{"formula": "a shorted capacitor of polar (Pca21) Hf0.5Zr0.5O2 (001) between Ti-ended TiN(111) electrodes", "case": "8 cation planes thick, ordered alloy, rock-salt TiN strained to fit the film, abrupt single-domain model, polarization counted from cubic fluorite, with Al in place of the metal of the electrode's first plane at its top interface", "xc": "PBEsol on r2SCAN+rVV10 geometries", "remark": "not checked against measurements; electrons in the film probably pin an interface's barrier; such voltages were far off in lab checks, mostly with the wrong sign", "internal bias voltage at zero displacement field (top minus bottom electron barrier height) [V]": -0.14}
{"formula": "the gas-phase dissociation MoO2H(iPr-amd) → MoO2(iPr-amd) + H", "case": "iPr-amd: N,N'-diisopropylacetamidinato", "xc": "r2SCAN-D4//ωB97X-D3(BJ)", "remark": "not checked against measurements", "bond dissociation energy at 0 K [eV]": 2.47}